According to optB88-vdW//r2SCAN+rVV10, the reaction H2 → H* + H* (with one H going to the surface's O) on (110) face of tungsten with a half monolayer of atomic oxygen adsorbed in threefold hollow positions (2×1 periodicity) (simulation cell cross-section 1.13 nm²) (remark: not checked against measurements) has an energy change of reaction from isolated reactants to adsorbed products of 0.03 eV.

At the RPBE//rev-vdW-DF2 level, the reaction Ru(C2H5)Cp(CO)2* → RuCp(CO)2* + C2H5* on Ru(0001) (remark: this method puts whole depositions too far uphill) shows a ΔE_r (each adsorbed species calculated separately) of -1.17 eV.